## cubic GeV [#198]
HSE06 hybrid DFT results
energy of formation: -0.31 eV per atom

## rhombohedral CSbZr6 [#148]
TM results
energy of formation: -0.48 eV per atom

## tetragonal CrCu2S4 [#111]
DFT-LDA results
energy of formation: -0.48 eV per atom

## Y4AlGaN6 [C2/m]
r²SCAN+D3(BJ) results
energy of formation: -1.45 eV per atom